DFT results

## m-ZrO2, substitutional K on the Zr site (K_Zr)
r2SCAN with HSE06 band edges results
remark: the carriers may be the host's own; a charge may not be stable; the host's gap may be too narrow; the carriers probably lie mostly on the host's atoms
transition level above valence band (+1/0): 0.31 eV
transition level below conduction band (+1/0): 4.90 eV

## monoclinic InGaZnO4 (space group P2/m, No. 10), vacant In site (Va_In), cation-ordered model, 6-fold O-coordinated In site, mean neighbour distance 2.19 Å, spin moment 1 μB at charge -2 and 0 μB at charge -3
HISS results
remark: this method missed its lab check
transition level above valence band (-2/-3): 2.06 eV
transition level below conduction band (-2/-3): 1.99 eV

## HfZrO4 (space group P-1), Ta on Hf's site, an ordered alloy
r2SCAN with HSE06 band edges results
remark: spin-orbit coupling matters here, and is left out; less sure for a partly filled d or f shell; the host's gap may be too narrow; this method missed its lab check
transition level above valence band (+1/0): 4.50 eV
transition level below conduction band (+1/0): 0.88 eV
transition level above valence band (0/-1): 4.88 eV
transition level below conduction band (0/-1): 0.50 eV

## an extra Ru atom in phosphosilicate glass with one P to eight Si, mean over cells' lowest sites
DD-PBE0 on r2SCAN geometries results
remark: not checked against measurements; the glass is a bond-switching model
transition level above valence band (+3/+2): 1.74 eV
transition level above valence band (+2/+1): 4.35 eV
transition level above valence band (+1/0): 6.30 eV

## (Zr_MoV_Te) pair in suspended monolayer 2H-MoTe2
dielectric-dependent range-separated hybrid r2SCAN results
remark: such values missed their lab check
transition level above valence band (-1/-2): 1.49 eV
transition level below conduction band (-1/-2): 0.41 eV
transition level relative to the vacuum level (-1/-2): -3.91 eV

## h-BN, substitutional P on the B site (P_B)
G0W0 from r2SCAN + r2SCAN+rVV10 relaxation energies results
remark: the host's gap may be too narrow; not converged with the cell's size; not checked against measurements
transition level above valence band (+1/0): 1.87 eV

## diamond cubic Si, Y at a substitutional site (Y_Si), lowest-energy structure taken separately for each charge
DD-r2SCAN results
transition level above valence band (0/-1): 0.53 eV
pressure coefficient of the transition level's height above the valence band (0/-1): -14 meV/GPa
pressure coefficient of the transition level's depth below the conduction band (0/-1): -3 meV/GPa

## Br substitutional at the Se site of freestanding single-layer 2H-WSe2
dielectric-dependent range-separated hybrid r2SCAN results
remark: such values missed their lab check
transition level above valence band (+1/0): 1.57 eV
transition level below conduction band (+1/0): 1.01 eV
transition level relative to the vacuum level (+1/0): -4.20 eV
transition level above valence band (0/-1): 2.29 eV
transition level below conduction band (0/-1): 0.29 eV
transition level relative to the vacuum level (0/-1): -3.48 eV

## Ga_Se point defect in suspended monolayer GaSe
r2SCAN+rVV10 with spin–orbit coupling results
remark: such values missed their lab check
transition level above valence band (+2/+1): -0.57 eV
transition level below conduction band (+2/+1): 3.14 eV
transition level relative to the vacuum level (+2/+1): -6.63 eV
transition level above valence band (+1/0): 0.36 eV
transition level below conduction band (+1/0): 2.21 eV
transition level relative to the vacuum level (+1/0): -5.70 eV

## (Y_MoV_S) pair in suspended monolayer 2H-MoS2
r2SCAN+rVV10 with spin–orbit coupling results
remark: such values missed their lab check
transition level above valence band (+1/0): -0.11 eV
transition level below conduction band (+1/0): 1.84 eV
transition level relative to the vacuum level (+1/0): -6.24 eV
transition level above valence band (0/-1): 0.78 eV
transition level below conduction band (0/-1): 0.95 eV
transition level relative to the vacuum level (0/-1): -5.34 eV

## V_Se in free-standing single-layer GeSe, puckered structure
dielectric-dependent range-separated hybrid r2SCAN results
remark: such values missed their lab check
transition level above valence band (+1/0): 0.50 eV
transition level below conduction band (+1/0): 2.16 eV
transition level relative to the vacuum level (+1/0): -5.02 eV
transition level above valence band (0/-1): 1.54 eV
transition level below conduction band (0/-1): 1.12 eV
transition level relative to the vacuum level (0/-1): -3.98 eV

## cubic Sc2O3 (space group Ia-3), B on O's site
r2SCAN with HSE06 band edges results
remark: the host's gap may be too narrow; the carriers probably lie mostly on the host's atoms
transition level above valence band (+3/+2): 3.70 eV
transition level below conduction band (+3/+2): 1.99 eV

## wurtzite GaN (space group P63mc), interstitial W, net spin 1 μB at charge +3 and 2 μB at charge +2, in a metastable form at charge +2
DD-r2SCAN results
transition level above valence band (+3/+2): 2.24 eV
transition level below conduction band (+3/+2): 1.45 eV

## beta-Si3N4, substitutional C on the N site (C_N), N site, CN = 3 (Si), d_avg = 1.73 Å, M = 1 μB (q = 0), 0 μB (q = -1), metastable at q = -1
DD-r2SCAN results
transition level above valence band (0/-1): 3.13 eV
transition level below conduction band (0/-1): 3.82 eV

## C-type Y2O3, substitutional Hf on the Y site (Hf_Y), lowest-energy structure taken separately for each charge
r2SCAN results
remark: its two charges lie on unlike sites or axes; not checked against measurements
transition level above valence band (+1/0): 4.39 eV
pressure coefficient of the transition level's height above the valence band (+1/0): 18 meV/GPa
pressure coefficient of the transition level's depth below the conduction band (+1/0): 9 meV/GPa

## 2H-WS2 (space group P63/mmc, No. 194), substitutional Gd on the W site (Gd_W)
G0W0 from r2SCAN + r2SCAN+rVV10 relaxation energies results
remark: a charge may not be stable; a doubtful quasiparticle; not converged with the cell's size; not checked against measurements; 4f levels left out
transition level above valence band (-2/-3): 1.60 eV